Simulation summary

Compound & Symmetry & System & Functional & Remark & γ$_{surf}$ [J/m^2] \\
\hline
In$_3$AlAs$_4$ (indium aluminum arsenide) & P3m1 & (11$\bar{2}$0) facet, film thickness 4.2 Å & PET-OMAD-S (machine-learned potential) & - & 0.5 \\
Cs2SeF4Cl2 & I4/m & (101) surface, 5.8 Å film & DFT-LDA & doubtful: it includes the strain energy of another functional's geometry & 0.1 \\
WSi$_3$C$_4$(010) surface & Cm & film thickness 6.2 Å & PET-OMAD-S (machine-learned potential) & - & 2.2 \\
Al2BAs3 & Imm2 & (010) surface, 17.1 Å film & LAK & doubtful: it includes the strain energy of another functional's geometry & 1.1 \\
elpasolite Rb$_2$NaNiF$_6$(110) surface & - & film thickness 11.8 Å & SevenNet-l3i5 (machine-learned potential) & - & 0.4 \\
La-Zn-In compound La$_6$ZnIn & I4/mmm & (100) facet, film thickness 13.2 Å & SevenNet-l3i5 (machine-learned potential) & - & 0.4 \\
Hf$_2$NbCN$_2$(100) surface & I4mm & film thickness 9.5 Å & r2SCAN meta-GGA & - & 3.0 \\
RbScS$_2$ (rubidium scandium sulfide) & R$\bar{3}$m & (11$\bar{2}$0) facet, film thickness 9.5 Å & DFT (PBEsol) & - & 0.6 \\
Ag-Cu-Al compound Ag$_2$Cu$_3$Al & P2/m & (001) facet, film thickness 13.1 Å & r2SCAN+SOC & doubtful: it includes the strain energy of another functional's geometry & 1.2 \\
V-Mo compound V$_3$Mo$_4$ & I4/mmm & (100) facet, film thickness 7.6 Å & HSE06 hybrid DFT & doubtful: it includes the strain energy of another functional's geometry & 3.4 \\
Fe-Pd-Ni compound Fe$_4$Pd$_4$Ni & I4/mmm & (001) facet, film thickness 3.6 Å & r2SCAN meta-GGA & - & 1.9 \\
Cr-Pd compound CrPd$_4$ & I4/m & (110) facet, film thickness 8.6 Å & MACE-MPA-0 (machine-learned potential) & not the ground state & 1.7 \\